DFT results

We ran BEEF-vdW on rescaled rev-vdW-DF2 geometries on subsurface interstitial B under the Ni-terminated δ-Ni₂Si(100) surface (axes b < a < c, 1.9 B atoms/nm², most stable site up to 2.15 Å deep) (remark: the same calculation in rev-vdW-DF2 missed its lab check on pure metals) and found that its relative energy (on-surface boron taken as zero) is -0.58 eV.
When B at a subsurface interstitial site of Si-terminated tetragonal WSi₂(112) (1.2 B atoms/nm², most stable site up to 2.15 Å deep) is calculated with rev-vdW-DF2 (remark: this method missed its lab check on pure metals; reference state: metastable, as a structure with a displaced host atom lies lower), the relative energy (on-surface boron taken as zero) is -0.60 eV.